DFT results

Formula & Space group & System & Method & Remark & Specific surface energy [J/m²] \\
\hline
(100)-oriented Fe$_{4}$Co surface & C2/m, monoclinic & 10.4 Å slab & r2SCAN & doubtful: it includes the strain energy of another functional's geometry & 3.44 \\
Sc2AlN3 & Immm & (001) surface, 4.6 Å film & PBE & - & 2.95 \\
(100)-oriented NbW$_{2}$Mo$_{3}$ surface & C2/m, monoclinic & 4.7 Å slab & MACE-MPA-0 (machine-learned potential) & - & 3.79 \\
(001)-oriented perovskite LaLuO$_{3}$ surface & - & 5.8 Å slab & MACE-MPA-0+D3(BJ) (machine-learned potential) & - & 1.50 \\
(100)-oriented RuSe$_{2}$ surface & Pnnm, orthorhombic & 12.3 Å slab & PBE & - & 1.45 \\
(010)-oriented CoNiGeSi surface & Pmn2$_{1}$, orthorhombic & 16.0 Å slab & PBE & - & 2.07 \\
MgZn2O3 & Immm & (001) surface, 4.5 Å film & PBE & - & 1.95 \\
SnGeO4 & P21/c & (010) surface, 7.0 Å film & PW91 & doubtful: it includes the strain energy of another functional's geometry & 0.90 \\